Simulation summary

Crystal & Case & Theory & Remark & Isotropic ⁶⁷Zn hyperfine coupling a [MHz] & Axial ⁶⁷Zn hyperfine coupling b (A∥ = a + 2b) [MHz] \\
\hline
B4 ZnO & N-N pair (N$_{\mathrm{O}}$–N$_{\mathrm{O}}$), charge -1, spin 1/2, about Cs symmetry, nucleus: Zn with 1 N at 1.94 Å and 3 O at 1.99 to 2.02 Å, 1.94 Å from the atom with the most spin, mean of 2 alike & DD-PBE0 on HSE06 geometries & the isotropic part lacks core polarization & 1.73 & 2.87 \\